Computed values

| formula | case | method | remark | highest occupied level with respect to that of the wurtzite film, using the anions for alignment [eV] | lowest unoccupied level with respect to that of the wurtzite film, using the anions for alignment [eV] |
|---|---|---|---|---|---|
| layered hexagonal phase of AlN with an yttrium cation fraction of 33.3%, constrained to stay flat | Al32Y16N48 SQS supercell, one configuration, coherent with wurtzite (0001) at +1% biaxial strain | HSE06 on r²SCAN+rVV10 geometries | not checked against measurements | 0.84 | -0.39 |
| AlN, layered hexagonal, buckling suppressed by constraint, cation-site dopants Mg (8.33%) and Si (8.33%) | Al40Mg4Si4N48 SQS supercell, one configuration, coherent with wurtzite (0001) at 0% biaxial strain | HSE06 on r²SCAN+rVV10 geometries | not checked against measurements | 1.18 | 0.79 |